DFT results

Within r2SCAN meta-GGA, Pb$_{6}$TeSe$_{3}$Br$_{4}$ [P1] is found to have an average nearest-neighbor distance around Se (CN = 5) of 3.030 angstrom.

Sn$_{4}$SeS$_{3}$ [Cm] was studied in rev-vdW-DF2, where its average nearest-neighbor distance around Se (CN = 5) equals 2.923 angstrom and its average nearest-neighbor distance around S (CN = 5) equals 2.902 angstrom.